| compound | symmetry | functional | volume per atom [Å^3/atom] |
|---|---|---|---|
| Mn5Cl8 | #166 | r²SCAN+U+rVV10 | 22.7 |